First-principles data

intermetallic TaNb2Ni2Al7 (Cm) / v2-sregTM / DOS within ~0.4 eV of EF 0.604 states/eV per atom
InAlNSb (P21/m) / DFT-HSE06 / DOS within ~0.2 eV of EF 0.143 states/eV per atom